Within LAK on r2SCAN geometries, a Ga atom (bonded to 5 O; 3.96 Å from the defect) at an O vacancy (charge 0; the missing O was bonded to 1 In and 3 Zn; nearest metals Zn at 1.6 Å, In at 1.7 Å, Zn at 1.8 Å, Zn at 2.8 Å and Zn at 3.3 Å) in InGaZnO4 (amorphous) (remark: such values missed their lab check; a learned potential made the glass; includes a lasting rearrangement of the glass) is found to have a quadrupole coupling C_Q of ⁷¹Ga of 3.7 MHz.